formula  space group  system  functional  remark  result
TiIn  P4/mmm, No. 123  -  GGA-PBEsol  -  density of states N(E) averaged over approximately EF ± 0.2 eV 0.811 states/eV per atom; mean Fermi speed 3.643 10⁵ m/s; modulus of rigidity (Hill average) 63.15 GPa; E_VRH 158.9 GPa; elastic stiffness constant C11 193.0 GPa; elastic stiffness constant C12 56.56 GPa
Ti3N  Cmmm, No. 65  -  HSE06 hybrid DFT  -  E_f -1.1 eV atom⁻¹
ZrIn2Zn  I4/mmm  -  SCAN+rVV10  -  volume per atom 20 Å³ per atom
Ga2AlP2As  Cm, No. 8  +1.6% uniaxial deformation along [100], cell otherwise fixed  GGA-PBEsol  without LO-TO splitting  highest-frequency Γ mode without LO–TO splitting 421 cm⁻¹
SrO2  Cmcm, No. 63  using the CaO2 cell parameters  r2SCAN meta-GGA  -  calculated band-gap energy 3.1 eV
HfMo2VC4  I4/mmm, No. 139  -  GGA-PBEsol  without LO-TO splitting  highest-frequency Γ mode without LO–TO splitting 713 cm⁻¹
Rb2AgInI4  P2/m, No. 10  -  GGA-PBEsol  -  volume per atom 40 Å³ per atom
TiTaW2Mo4  P4/mmm, No. 123  -  PET-MAD-S 1.6 (machine-learned potential)  without LO-TO splitting  highest-frequency Γ mode without LO–TO splitting 255 cm⁻¹
FeIr7  Fm-3m, No. 225  -  r2SCAN meta-GGA  not the ground state  magnetic moment 0.6 μ_B/atom
SrGa2Si2  P-3m1, No. 164  -  PET-OMat-S (machine-learned potential)  doubtful: the cell is unstable against strain in DFT  modulus of rigidity (Hill average) 13.80 GPa; E_VRH 37.80 GPa; elastic stiffness constant C11 83.14 GPa; elastic stiffness constant C12 23.40 GPa; elastic stiffness constant C13 38.96 GPa; elastic stiffness constant C33 67.81 GPa
SrMn2Sb2  P-3m1, No. 164  -  r²SCAN+SOC  not the ground state  density of states N(E) averaged over approximately EF ± 0.2 eV 0.543 states/eV per atom; maximum site-projected spin moment 4.044 μ_B; maximum absolute site-resolved orbital moment m_orb 0.022 μ_B
CaGeP2  I-42d, No. 122  -  MS0  -  volume per atom 23 Å³ per atom
MgGa2O4  Cmcm, No. 63  -  GGA-PBEsol  -  Debye temperature (elastic) 620.4 K
LiCaAs  P63/mmc  -  revTPSS  -  E_f -1.1 eV atom⁻¹
GeHf2SiSb2  P-4m2, No. 115  -  PET-OMat-S (machine-learned potential)  without LO-TO splitting  highest-frequency Γ mode without LO–TO splitting 252 cm⁻¹
Bi3FeO  Pm-3m, No. 221  -  PBEsol+DMFT  not the ground state  largest screened d-shell local moment in the paramagnetic phase 2.802 μ_B; largest instantaneous d-shell magnetic moment 2.887 μ_B
Mg2AuAl3  R-3m, No. 166  -  DFT-LDA  -  density of states N(E) averaged over approximately EF ± 0.2 eV 0.404 states/eV per atom
NiBiIn4  P4/mmm, No. 123  -  r2SCAN meta-GGA  -  lowest zone-center optical phonon frequency (negative if imaginary) 42.30 cm⁻¹
VTe2  R3m  on the lattice of TaTe2  mBEEF  -  magnetic moment 0.3 μ_B/atom
MgHgZn2Te4  R3m  -  PET-OMat-S (machine-learned potential)  -  volume per atom 33 Å³ per atom
K3LuBrCl5  P1, No. 1  -  GGA-PBEsol  -  Debye temperature (elastic) 156.6 K
cubic perovskite BaMoO3  Pm-3m  +0.5% uniaxial strain along [001]  r2SCAN meta-GGA  -  lowest zone-center optical phonon frequency (negative if imaginary) 143.9 cm⁻¹
WMoRuPt  Pmmm, No. 47  -  PET-MAD-S 1.6 (machine-learned potential)  -  B0 287 GPa
CdFe2SiP  I4mm, No. 107  -  DFT-LDA  doubtful: it includes the strain energy of another functional's geometry  E_f -0.4 eV atom⁻¹